Computed values

We ran r2SCAN meta-GGA on an O atom (bonded to 2 In, 1 Ga and 1 Zn; 2.85 Å from the defect) at interstitial H (charge -1; as H on metal; nearest metals Zn at 1.7 Å, In at 2.0 Å, In at 2.6 Å, Zn at 3.0 Å and Ga at 3.1 Å) in amorphous In-Ga-Zn oxide (In:Ga:Zn = 5:1:6) (remark: not checked against measurements; a learned potential made the glass; usually not the lowest form at this charge; without the cell's charged background, about 0.2 eV higher per unit of positive charge; with the core hole its sign may differ) and found that its O 1s XPS binding energy shift (initial-state approximation) referenced to the mean of all O sites in the defect-free film is 0.79 eV and its initial-state O 1s core-level shift (CLS) from the same atom's binding energy in the pristine structure is 0.17 eV.